Calculated properties

## Tl3TiOF5 (P1), Sb substituting for Ti, 1 in 4
PBEsol results
remark: doubtful: differences from other cells or methods may come from unequal k-meshes, smearings or other settings
largest atomic spin magnetic moment: 0.164 Bohr magnetons

## SrTaNO₂ (I4cm, #108), carbon on the nitrogen site, site fraction 1/8
r2SCAN0 results
theoretical energy separation between the highest filled and lowest empty states: 2.175 eV
total spin moment ms of the cell: 1 Bohr magnetons
largest atomic spin magnetic moment: 0.367 Bohr magnetons

## Ca₇CuPt₂O₁₂ (C2, #5)
optPBE-vdW results
largest atomic spin magnetic moment: 0.531 Bohr magnetons

## Sn₂GeSi (Cm, #8), neutral tin vacancy (next to 3 Ge and 1 Sn), 24-atom host supercell, chemical potentials taken from the elemental phases
optB88-vdW results
remark: doubtful: it includes the strain energy of another functional's geometry
formation energy E_f: 1.61 eV

## In5N2P2Sb (I-4m2), (100) surface, 5.9 Å film
LDA results
average DOS within approximately ±0.2 eV of the Fermi level: 0.139 states/eV per atom

## ScTa4Fe5 (P4/mmm), (110) surface, 6.4 Å film
PBEsol results
surface formation energy: 2.55 J/m^2

## NdCuGa₃ (I4mm, #107)
PBEsol+U results
magnetic moment: 0.62 μB per atom

## Hg₁₀SSeTe₈ (P1, #1), bismuth on the tellurium site (site 7 of 8), site fraction 1/16
PBEsol results
substitution energy: 1.02 eV

## PdNi2Zn3, (110) film, about 8 Å thick, with Mn for the outermost Ni
r2SCAN results
magnetic moment: 0.70 μB per atom

## MnPt₃Cu (Cmcm, #63), (010) facet, 9.2 Å slab
HSE12s results
remark: not the ground state
average DOS within approximately ±0.2 eV of the Fermi level: 0.299 states/eV per atom
degree of spin polarisation around EF: -29.04 %
largest atomic spin magnetic moment: 4.441 Bohr magnetons

## SrNiGa₃ (I4mm, #107), neutral gallium vacancy (5-fold site), 25-atom host supercell, chemical potentials taken from the elemental phases
r2SCAN+rVV10 results
remark: doubtful: it includes the strain energy of another functional's geometry
formation energy E_f: 1.51 eV

## orthorhombic BaCu₂S₂, (001) facet, 5.1 Å slab
LDA results
remark: doubtful: it includes the strain energy of another functional's geometry
surface formation energy: 0.88 J/m^2